Within DFT (PBEsol), monoclinic Al6AsP5 (Cm, no. 8) (+1% uniaxial strain along [001]) is found to have a volume of 20.9 Å³ per atom.
rhombohedral Cr3Te4 (R-3, no. 148) (on the lattice of Cr3Se4) was studied in r2SCAN meta-GGA, where its mean distance to the nearest neighbour equals 2.472 Å and its mean distance from the Te site to its first shell of neighbours equals 2.584 Å.
ScGe2SbTe5 (P3m1) was studied in r2SCAN+rVV10, where its calculated smallest direct gap equals 0.408 eV.
Within MGGAC, Co3Ni2Cu (P3m1) is found to have a net magnetic moment of 1.13 μB per atom.
Within rev-vdW-DF2, tetragonal hafnia (P4_2/nmc, no. 137) is found to have a mean electron effective mass of 0.78 electron masses.
Co3NiAl4 (Im-3m) (on the lattice of Co3PtAl4) was studied in MS-B86bl, where its density of states within about 0.2 eV of the Fermi level equals 0.379 states/eV per atom, its spin polarisation near the Fermi level equals 38.85 % and its largest spin moment on one atom equals 0.698 μB.
monoclinic Ru2O2I3Br (C2, no. 5) was studied in rev-vdW-DF2 (remark: doubtful), where its density of states within about 0.2 eV of the Fermi level equals 0.500 states/eV per atom.
Within SevenNet-0 (machine-learned potential), Ru5Co (Cmmm) is found to have a formation energy of 0.08 eV per atom.
thiospinel copper thiochromite (started as Fd-3m) was studied in DFT (PBEsol), where its formation energy equals -0.66 eV per atom.
Within OFR2, hexagonal In2N (P6_3mc, no. 186) is found to have a calculated band gap of 0.00 eV.
Within EAM (force field), cubic Ti2MoCu (Fm-3m, no. 225) is found to have a bulk modulus of 125 GPa.
Within DFT (PBEsol), monoclinic MnCu3Fe6Al6 (C2, no. 5) (+1% biaxial strain in the (010) plane) is found to have a lattice constant a of 4.976 Å, a lattice constant b of 16.14 Å, a lattice constant c of 4.976 Å, a density of 6.571 g/cm³, a mean distance to the nearest neighbour of 2.419 Å and a shortest distance from Cu to its first shell of neighbours of 2.447 Å.
rhombohedral CoNi2Si4 (R-3m, no. 166) was studied in DFT-LDA, where its volume equals 12.4 Å³ per atom.
rhombohedral RbIF6 (R-3m, no. 166) was studied in HSE06 hybrid DFT (remark: doubtful: it includes the strain energy of another functional's geometry), where its formation energy equals -1.90 eV per atom.
Within MACE-MPA-0 (machine-learned potential), orthorhombic BaSrAu3 (Amm2, no. 38) (at 6 GPa) is found to have a volume of 26.5 Å³ per atom.
CaMnF6 (Fm-3m) was studied in vdW-DF-C09, where its net magnetic moment equals 0.38 μB per atom.